{"compound": "monoclinic Y₂Au₂Si₃", "space_group": "P2₁/m, No. 11", "system": "neutral vacancy on the Si sublattice (3-fold site), 28-site supercell, all Δμ = 0 relative to the elemental phases", "method": "PBEsol", "defect formation energy [eV]": 1.37}
{"compound": "Al2SnTe", "space_group": "I-42d", "system": "neutral Sn vacancy, 32-atom cell, from the pure elements", "method": "PBEsol+D3", "remark": "doubtful: it includes the strain energy of another functional's geometry", "defect formation energy [eV]": 2.74}